RPBE gives the (112) surface of BaAgInSn2 intermetallic in I4mm, No. 107 a RPBE adsorption energy of C of 4.13 eV.
RPBE gives the (001) surface of V4Cr5 in I4/mmm a RPBE adsorption energy of C of -0.29 eV, a RPBE adsorption energy of O of -2.23 eV and a RPBE adsorption energy difference E_ads(C) − E_ads(O) of 1.94 eV.
RPBE predicts that the (0001) surface of Hf4SnC3 (hafnium tin carbide) in P63/mmc, No. 194 has a RPBE adsorption energy of C of 1.11 eV.
RPBE gives the (010) surface of BaAg2SiTe4 in I222, No. 23 (remark: relaxed again to a b axis 6% longer than its try's) a RPBE adsorption energy of C of 4.61 eV.
RPBE gives the (131) surface of HfGaGe (hafnium gallium germanide) in Cmcm, No. 63 a RPBE adsorption energy of C of 2.25 eV.
RPBE predicts that the (110) surface of ordered GaSb0.125As0.875 in F-43m, No. 216 has a RPBE adsorption energy of C of 4.15 eV.
RPBE gives the (10-10) surface of WC-type molybdenum monocarbide a RPBE adsorption energy of C of 0.47 eV.
RPBE gives the (01-15) surface of MnCo2Ga4 intermetallic in R-3m, No. 166 a RPBE adsorption energy of C of 2.70 eV.
RPBE gives the (100) surface of Mg3ZnN in Pm-3m a RPBE adsorption energy of C of 2.83 eV.
RPBE gives the (101) surface of SrZn5 in Pnma (remark: relaxed again to a volume 9% larger than its try's) a RPBE adsorption energy of C of 3.45 eV.
RPBE gives Tl5PbBi2 intermetallic in Pbam, No. 55 (remark: relaxed again to a volume 8% larger than its try's) a RPBE adsorption energy of C of 4.81 eV.
RPBE gives SrNbO3 (strontium niobium oxide) in Pnma, No. 62 (remark: +2.22 eV and +3.34 eV on other faces) a RPBE adsorption energy of C of 4.36 eV.
RPBE gives the (110) surface of B2 FeCo in Pm-3m, No. 221 a RPBE adsorption energy of C of 1.702 eV, a CH3 adsorption energy using the revised PBE functional of Hammer, Hansen and Nørskov of 0.66 eV and a difference in adsorption energy (C minus CH3) calculated with the RPBE functional of 1.04 eV.
RPBE gives the (11-20) surface of ordered CdTe0.8S0.2 in R3m, No. 160 (remark: relaxed again to a volume 9% larger than its try's) a RPBE adsorption energy of C of 4.87 eV.
RPBE gives the (113) surface of MnNi2 intermetallic in P4/mmm, No. 123 a RPBE adsorption energy of C of 2.28 eV.
RPBE gives the (210) surface of LiYbSb (lithium ytterbium antimonide) in Pnma, No. 62 (remark: relaxed again to a volume 8% larger than its try's) a RPBE adsorption energy of C of 3.40 eV.